Simulation summary

We ran r2SCAN+rVV10 on a single Mo adatom on one layer of pseudomorphic Ta on Mo(110) (remark: the added element's arrangement is assumed) and found that its shortest adatom–Ta bond length at the global-minimum site is 2.50 Å, its Δz from the clean surface's topmost atom, at the most stable binding site is 1.87 Å, its Bader charge q in the most favorable site is -0.44 e and its magnitude of the Hirshfeld atomic spin population N↑ − N↓ of the adatom at the minimum-energy site is 0.00 μ_B. When a single Mo adatom on Ta(110) with Bi in a quarter of its top layer is calculated with r2SCAN+rVV10 (remark: the added element's arrangement is assumed), the nearest-neighbor Ta distance at the saddle point of the minimum-barrier hop is 2.27 Å, the adatom z coordinate at the saddle point of the easiest hop, with the clean surface's topmost atom at z = 0 is 0.92 Å, the q_Bader(TS), lowest-barrier hop is -0.19 e and the adatom spin moment magnitude (Hirshfeld) at the lowest-barrier hopping saddle point is 0.00 μ_B. When a single Mo adatom on a single pseudomorphic layer of Ta on W(110) is calculated with r2SCAN+rVV10 (remark: the added element's arrangement is assumed), the nearest-neighbor Ta distance at the saddle point of the minimum-barrier hop is 2.47 Å, the adatom z coordinate at the saddle point of the easiest hop, with the clean surface's topmost atom at z = 0 is 1.97 Å, the q_Bader(TS), lowest-barrier hop is -0.37 e and the adatom spin moment magnitude (Hirshfeld) at the lowest-barrier hopping saddle point is 1.18 μ_B. We ran rev-vdW-DF2 on a single Ti adatom on bare θ-TaN(0001), ending in Ta and found that its nearest-neighbor Ta distance at the saddle point of the minimum-barrier hop is 2.63 Å, its adatom z coordinate at the saddle point of the easiest hop, with the clean surface's topmost atom at z = 0 is 2.11 Å, its q_Bader(TS), lowest-barrier hop is 0.52 e and its adatom spin moment magnitude (Hirshfeld) at the lowest-barrier hopping saddle point is 1.54 μ_B.